DFT results

[RPBE//rev-vdW-DF2] the reaction Co(iPr-amd)2* → Co(CH3CH(CH2)NC(CH3)NCH(CH3)CH3)(iPr-amd)* + H* on Co/Si-terminated CoSi(100) precovered with 0.6 iPr-amd per nm², 1.56 nm² cell, iPr-amd: N,N'-diisopropylacetamidinate (remark: the barrier may be far too high, as the path may not begin at the reactant's lowest pose; the clean surface was searched harder than the layer; may be bound too weakly, as this method favours another spin; it binds differently on the clean surface): change in transition-state energy from the clean surface, with both energies relative to the gas = 3.53 eV
[RPBE//rev-vdW-DF2] dissociation of adsorbed TaI into adsorbed Ta and I on Al-terminated Al₃Ta(110) precovered with 17.2 Al per nm², 1.4 nm² cell (remark: the barrier may be far too high, as the path may not begin at the reactant's lowest pose; the surface itself rearranges; only an estimate, as no saddle converged; the top lies below the separated reactants or products): change in transition-state energy from the clean surface, with both energies relative to the gas = -0.11 eV
[rev-vdW-DF2] elementary step N₂H₄* → NH₂NH* + H* on EtCp-covered Ir(211) (1.6 EtCp nm⁻²), 1.82 nm² cell (remark: this method missed its lab check on clean surfaces' barriers; the clean surface's cell may differ in width): change in transition-state energy from the clean surface, with both energies relative to the gas = 0.35 eV
[optB88-vdW//rev-vdW-DF2] dissociation of adsorbed HCOOH into adsorbed CHOH and O on (CH₃)₃CN-precovered Mo(321) (3.0 (CH₃)₃CN per nm²), 1.67 nm² cell (remark: the same calculation in rev-vdW-DF2 missed its lab check on clean surfaces' barriers; the layer has a lower arrangement that the search missed; counts from the reactant's rearranged layer; the search may have missed a lower arrangement of the layer; the clean surface's cell may differ in width): change in transition-state energy from the clean surface, with both energies relative to the gas = 0.29 eV
[rev-vdW-DF2] reaction H₂* → 2 H* on Rh(211) precovered with 2.2 hfac per nm², 1.78 nm² cell, hfac: hexafluoroacetylacetonate (remark: this method missed its lab check on clean surfaces' barriers; the search may have missed a lower arrangement of the layer; the clean surface's cell may differ in width): change in transition-state energy from the clean surface, with both energies relative to the gas = 0.27 eV
[optB88-vdW//rev-vdW-DF2] reaction Cu(P(CH3)3)(acac)* → Cu(P(CH3)3)* + acac* on Al-terminated θ-CuAl2(001) precovered with 21.9 Cu per nm², 1.83 nm² cell, acac: acetylacetonate (remark: the same calculation in rev-vdW-DF2 missed its lab check on clean surfaces' barriers; the saddle has no imaginary mode on a rigid slab; the surface itself rearranges; counts from the reactant's rearranged layer; the layer is metastable; the clean surface's value is doubtful): change in transition-state energy from the clean surface, with both energies relative to the gas = 1.24 eV
[r2SCAN+rVV10//rev-vdW-DF2] Si₂Cl₆(ads) → SiCl₂SiCl₃(ads) + Cl(ads) on Si-terminated IrSi(011), axes b < a < c, at an F precoverage of 5.1 nm⁻², 1.57 nm² cell (remark: the same calculation in rev-vdW-DF2 missed its lab check on clean surfaces' barriers; the saddle has no imaginary mode on a rigid slab; it binds differently on the clean surface): change in transition-state energy from the clean surface, with both energies relative to the gas = 0.72 eV
[r2SCAN+rVV10//rev-vdW-DF2] dissociation of adsorbed N₂O into adsorbed N₂ and O on CH₂CHCH₂-precovered Ru(0001) (2.9 CH₂CHCH₂ per nm²), 1.02 nm² cell (remark: the same calculation in rev-vdW-DF2 missed its lab check on clean surfaces' barriers; the clean surface's value is doubtful): change in transition-state energy from the clean surface, with both energies relative to the gas = -0.17 eV
[optB88-vdW//rev-vdW-DF2] the reaction Ni(iPr-dad)2* → Ni(iPr-dad)* + iPr-dad* on Ni/Si-terminated NiSi(111) precovered with 7.8 Ni per nm², 1.54 nm² cell, iPr-dad: 1,4-diisopropyl-1,4-diazabutadiene (remark: the same calculation in rev-vdW-DF2 missed its lab check on clean surfaces' barriers; the clean surface's value is doubtful; DFT didn't follow the whole path; it binds differently on the clean surface): change in transition-state energy from the clean surface, with both energies relative to the gas = -0.20 eV
[optB88-vdW//rev-vdW-DF2] Si₃H₈(ads) → SiH₃SiH₂SiH₂(ads) + H(ads) on Si-terminated PtSi(011), axes b < a < c, at an F precoverage of 5.1 nm⁻², 1.58 nm² cell (remark: the same calculation in rev-vdW-DF2 missed its lab check on clean surfaces' barriers; it binds differently on the clean surface): change in transition-state energy from the clean surface, with both energies relative to the gas = 0.05 eV
[optB88-vdW//rev-vdW-DF2] the reaction SiH3CH3* → SiH2CH3* + H* on Si-terminated C54-TiSi2(111) precovered with 10.3 Cl per nm², 1.36 nm² cell (remark: the same calculation in rev-vdW-DF2 missed its lab check on clean surfaces' barriers; the layer has a lower arrangement that the search missed; the barrier may be too high, as the path starts above the reactants' lowest state; the surface itself rearranges; counts from the reactant's rearranged layer; the top may be too high, as its layer is in a higher form than the reactant's; may include a further rebuilding of the surface; it binds differently on the clean surface; the clean surface's value is doubtful): change in transition-state energy from the clean surface, with both energies relative to the gas = 1.65 eV
[r2SCAN+rVV10//rev-vdW-DF2] reaction Si2H6* → SiH3SiH2* + H* on Si-terminated tetragonal MoSi2(112) precovered with 3.6 (Cp) per nm², 1.65 nm² cell (remark: the same calculation in rev-vdW-DF2 missed its lab check on clean surfaces' barriers; the layer rearranges into a higher form than its reference, and a lower one may exist; the search may have missed a lower arrangement of the layer; the clean surface's cell may differ in width; it binds differently on the clean surface): change in transition-state energy from the clean surface, with both energies relative to the gas = 0.82 eV
[RPBE//rev-vdW-DF2] the reaction Sc(Me-amd)3* → Sc(CH3NC(CH3)NCH2)(Me-amd)2* + H* on Al/Sc-terminated Al3Sc(111) precovered with 15.3 Al per nm², 2.03 nm² cell, Me-amd: N,N'-dimethylacetamidinate (remark: the surface itself rearranges; the layer rearranges into a higher form than its reference, and a lower one may exist; it binds differently on the clean surface): change in transition-state energy from the clean surface, with both energies relative to the gas = 0.17 eV
[r2SCAN+rVV10//rev-vdW-DF2] adsorbed MoBr₄ reacting with adsorbed Si to give adsorbed MoBr₃ plus adsorbed SiBr on the Si-terminated (110) surface of Mo₃Si precovered with 8.9 Si per nm², 1.35 nm² cell (remark: the same calculation in rev-vdW-DF2 missed its lab check on clean surfaces' barriers; only an estimate, as no saddle converged): change in transition-state energy from the clean surface, with both energies relative to the gas = 1.40 eV
[r2SCAN+rVV10//rev-vdW-DF2] the reaction Ni(dmap)2* → Ni(CH3N(CH3)CH2C(CH3)O)(dmap)* + H* on Al/Ni-terminated NiAl(110) precovered with 12.2 Al per nm², 1.64 nm² cell, dmap: 1-dimethylamino-2-propoxide (remark: the same calculation in rev-vdW-DF2 missed its lab check on clean surfaces' barriers; the clean surface was searched harder than the layer; only an estimate, as no saddle converged; further bonds break past the saddle): change in transition-state energy from the clean surface, with both energies relative to the gas = 0.03 eV
[RPBE//rev-vdW-DF2] reaction CoCp(CO)2* → Co(cyclo[CCHCHCHCH])(CO)2* + H* on Si-terminated CoSi2(111) precovered with 3.4 (Cp) per nm², 1.49 nm² cell (remark: the barrier may be far too high, as the path may not begin at the reactant's lowest pose; the surface itself rearranges; the layer rearranges into a higher form than its reference, and a lower one may exist; the search may have missed a lower arrangement of the layer; it binds differently on the clean surface): change in transition-state energy from the clean surface, with both energies relative to the gas = 2.84 eV
[RPBE//rev-vdW-DF2] SiH₃Cl* → SiH₂Cl* + H* elementary reaction on Si-terminated MnP-type RhSi ((011) facet, axes b < a < c) with an F precoverage of 10.1 per nm², 1.58 nm² cell (remark: the layer has a lower arrangement that the search missed; the saddle has no imaginary mode on a rigid slab; the surface itself rearranges; counts from the reactant's rearranged layer; may include a further rebuilding of the surface; the saddle is mainly another motion than the bond's breaking; it binds differently on the clean surface): change in transition-state energy from the clean surface, with both energies relative to the gas = 0.34 eV
[rev-vdW-DF2] decomposition of NbF₅* to NbF₄* + F* over silicon-terminated NbSi₂(101̄2) with preadsorbed chlorine (7.8 atoms/nm²), 1.53 nm² cell (remark: this method missed its lab check on clean surfaces' barriers; the layer has a lower arrangement that the search missed; the surface itself rearranges; counts from the reactant's rearranged layer; it binds differently on the clean surface): change in transition-state energy from the clean surface, with both energies relative to the gas = 0.69 eV
[RPBE//rev-vdW-DF2] reaction Ru(dmbd)(CO)3* → Ru(CH3C(CH2)C(CH2)CH2)(CO)3* + H* on Al-terminated RuAl(100) precovered with 1.2 dmbd per nm², 1.61 nm² cell, dmbd: 2,3-dimethylbutadiene (remark: the barrier may be far too high, as the path may not begin at the reactant's lowest pose; it binds differently on the clean surface): change in transition-state energy from the clean surface, with both energies relative to the gas = 0.96 eV